PtSeTe in P3m1, #156, uniaxially strained by -1.2% along [11-20] / DFT-PBEsol / lattice parameter along the a axis: 3.915 angstrom / lattice parameter c: 4.962 angstrom / mass density: 10.21 g/cc / mean nearest-neighbour distance: 2.592 angstrom / minimum first-shell distance around Te: 2.641 angstrom / distance from tellurium to the furthest atom in its first coordination sphere: 2.648 angstrom
Cl₂SeSi in C2/m, #12 / DFT-PBE (remark: doubtful) / density of electronic states g(E) within roughly 0.2 eV on either side of the Fermi level: 0.157 states/eV per atom